| compound | space group | system | method | κ_lat [W/(m K)] | isotopically pure lattice thermal conductivity [W/(m K)] | lattice thermal conductivity of a polycrystal with 100 nm grains [W/(m K)] | phonon thermal diffusivity Dph [mm²/s] | CV per unit volume [MJ/(m³ K)] | heat-capacity-weighted phonon–phonon linewidth in per cent of frequency |
|---|---|---|---|---|---|---|---|---|---|
| Ba3CoScO6 | R-3c | at 600 K | r2SCAN+U | 3.8 | 3.8 | 3.1 | 1.4 | 2.65 | 3.7 |